DFT results

Crystal; Space group; System; Functional; Adsorption energy of whole O2 in RPBE [eV]
TlCu₂S₂; I4/mmm; (001) surface plane; RPBE; -0.10
Pd4Au3Al; C2/m; (112) surface; RPBE; -0.71
AgRhTe₄; P2₁/c; (010) surface plane; RPBE; -0.14
Ca₃Pd₄As₄; Immm; (121) surface plane; RPBE; -1.63
MgAg₆Zn₆; R-3; (21-31) surface plane; RPBE; -1.04
NdAg₆Zn₆; Immm; (011) surface plane; RPBE; -1.27
LiPdPt₆; Fm-3m; (111) surface plane; RPBE; -0.87
CaPtGe; Pnma; (101) surface; RPBE; -2.67
Pd6B; C2/c; (101) surface; RPBE; -0.59
L11 PtCu; R-3m; (01-12) surface; RPBE; -0.47
TcIr₃; P6₃/mmc; (0001) surface plane; RPBE; -1.18
BaPd₂Zn₂; I4/mmm; (103) surface plane; RPBE; -2.31
MnPd₅; P-62m; (0001) surface plane; RPBE; -0.71